First-principles data

Ca6Ti3Ta5N14 (P-3m1) by r2SCAN -> lowest principal plasma energy 1.01 eV, ratio of the two largest principal plasma energies (smaller/larger) 1, solar absorptance of a flat surface 56 %, visible light transmittance of a film 200 nm thick 9 %, negative of the ratio of the real to the imaginary part of the permittivity at 555 nm 0.00, reflectivity at 555 nm 21 %
Se2S (P21/c, No. 14), temperature: 900, bands: hse06, carriers: electrons, doping: 19 by phonons at Γ and the response to a field (r2SCAN) -> static dielectric constant used in AMSET 6.2, ħω_po 13 meV